## TaWS3Te (space group Cm, #8)
rVV10 results
calculated band gap: 0.00 eV

## WHg2TlF6 (tungsten mercury thallium fluoride) (space group Immm, #71), (001) surface, 9.7-Å-thick slab
HISS results
calculated band gap: 0.00 eV

## Nb2MoZn intermetallic (space group P4/mmm, #123), (110) surface, 6.9-Å-thick slab
HSE06 results
calculated band gap: 0.00 eV

## RbMo3Se3 (rubidium molybdenum selenide) (space group P6_3/m, #176), (0001) surface, 8.9-Å-thick slab
HISS+SOC results
calculated band gap: 0.67 eV

## Mn2Fe2Co3 intermetallic (space group I4/mmm, #139), (001) surface, 9.9-Å-thick slab
r2SCAN results
calculated band gap: 0.00 eV

## Ti2NbSn intermetallic (space group Ama2, #40), (110) surface, 6.4-Å-thick slab
HSE06 results
calculated band gap: 0.00 eV

## CoNiSi (cobalt nickel silicide) (space group Pnma, #62), (110) surface, 5.9-Å-thick slab
HSE03 results
calculated band gap: 0.00 eV

## Y2Sb (yttrium antimonide) (space group P4/nmm, #129)
PBEsol results
calculated band gap: 0.00 eV

## In2S3 (indium sulfide) (space group Cmc2_1, #36)
rVV10 results
calculated band gap: 0.82 eV
measured: In2S3 (β, I41/amd): band gap = 2.1 eV (indirect)

## TaRhCoZn (space group F-43m)
WC results
calculated band gap: 0.00 eV

## Mg3PdAu intermetallic (space group Cmcm, #63)
r2SCAN results
calculated band gap: 0.00 eV

## CoAl intermetallic (space group P3m1, #156), (11-20) surface, 5.3-Å-thick slab
HSE03 results
calculated band gap: 0.00 eV
measured: bulk CoAl (Pm-3m): band gap = 0 eV (metallic, no gap)

## AgCu5 intermetallic (space group P4/mmm, #123)
HISS results
calculated band gap: 0.00 eV

## Ca2Pd2Bi intermetallic (space group C2/c, #15), (100) surface, 9.7-Å-thick slab
HSE06 results
calculated band gap: 0.46 eV

## BaRuCoO5 (space group C2/c), (110) surface, 10.4 Å film
PBEsol results
remark: doubtful
calculated band gap: 0.00 eV

## HfCrRuAl intermetallic (space group F-43m, #216), (110) surface, 6.6-Å-thick slab
HSE06 results
calculated band gap: 0.00 eV